Simulation summary

Crystal  Space group  Case  experiment  Method  Remark  Result
tetragonal Pt9Sn2Bi  P4/mmm, #123  neutral Bi_Pt defect (site 4 of 4), 24 atoms per supercell  -  r2SCAN  -  density of states within about 0.4 eV of the Fermi level 0.510 states/eV per atom
triclinic Ga7CuTe9  P1, #1  middle pair  -  HSE06  doubtful: it includes the strain energy of another functional's geometry  interaction energy of the pair (negative for attraction) -3.085 eV
monoclinic Ca3La3Pd4  C2, #5  neutral La_Pd defect (site 3 of 3), 30 atoms per supercell  -  optB88-vdW  -  density of states within about 0.4 eV of the Fermi level 0.823 states/eV per atom
tetragonal YUO4  I4_1/amd, #141  neutral Li_i defect, 24 atoms per supercell, pure elements as reference  -  PBEsol  -  formation energy 0.38 eV
(110) monoclinic AlNbO4 surface  -  10.7 Å thick layer  -  mTASK  -  ionization potential 7.11 eV
tetragonal LaIrPdGa2  P4/nmm, #129  -  -  PBEsol  -  density of states within about 0.4 eV of the Fermi level 0.720 states/eV per atom
(100) monoclinic SrZn2Sn2 surface  P2_1/m, #11  9.4 Å thick layer  -  rev-vdW-DF2  -  calculated band gap 0.00 eV
tetragonal Ru4FeIr4  I4/mmm, #139  -  -  PBEsol  -  elastic constant C13 224.7 GPa; elastic constant C33 540.5 GPa; elastic constant C44 269.7 GPa; largest spin moment on one atom 1.965 μB; Poisson's ratio (Hill average) 0.233; longitudinal speed of sound in a polycrystal 6.093 km/s
Mg2SiO4  Fd-3m  Ir substituting for Mg, 1 in 8  -  r2SCAN  -  lattice constant a 8.133 Å; mean distance from the doped site to its 6 nearest neighbours 2.170 Å; change in volume per atom 2.607 %
orthorhombic Sr2CaMgCl8  Immm, #71  -  -  SCAN+rVV10  -  mean electron effective mass 0.59 electron masses
Ba3Ga2Si4  C2/m  -  -  PET-OMat-S (machine-learned potential)  -  volume 26.5 Å³ per atom
(11-20) rhombohedral ZnO surface  R3m, #160  6.4 Å thick layer  ZnO (P63mc): ionisation energy = 7.82 eV (photoemission threshold)  r2SCAN+D3(BJ)-ATM  -  ionization potential 6.17 eV